compound	system	functional	remark	core-level O 1s binding energy (from the vacuum level of the adsorbate-free surface, calibrated to one measured line) [eV]	core-level O 1s binding-energy shift (relative to the substrate's own line) [eV]	initial-state part of the O 1s shift (relative to the substrate's own line) [eV]	final-state (screening) part of the O 1s shift (relative to the substrate's own line) [eV]
α-cristobalite SiO2(101) with 4.9 single silanols per nm²	surface O atom (bonded to Si, and to Hf of the adsorbate; 0.4 Å below the adsorbate-free surface's top heavy atom) beside the adsorbed product of the step O-Hf(NEtMe)2(OH)* + H2O → O-Hf(NEtMe)(OH)2* + HNEtMe (earlier: Hf(NEtMe)4 binds at O-H and loses NEtMe as HNEtMe, then H2O replaces the grafted group's NEtMe with OH, releasing HNEtMe), coverage 0.61 per nm²	r2SCAN ΔSCF on r2SCAN+rVV10 geometries	its lab check passed, but had no case like this; the product may have lower forms	536.93	-1.04	-0.45	-0.59